DFT results

Compound	Method	Remark	Enthalpy of bond dissociation at 298 K [kJ mol⁻¹]	ΔS_rxn at 298 K and 1 bar [J/(mol K)]
the gas-phase reaction ZnH(NH2) → ZnH + NH2	PBE0-D3(BJ)	not checked against measurements	342.9	138